Computed values

When an adsorbed 6-atom Mo cluster on the clean hexagonal La₂O₃ (0001) facet (lowest-energy 2D structure, lying flat) is calculated with r²SCAN+rVV10 (remark: the flat form isn't level), the shortest Mo-Mo distance within the cluster is 2.22 Å, the shortest distance to a surface O atom is 2.06 Å, the net Bader charge on the cluster is 0.83 e, the net Hirshfeld spin moment on the cluster is 0.2 μB and the adhesion energy against the free cluster frozen in this shape (positive if bound) is 7.86 eV.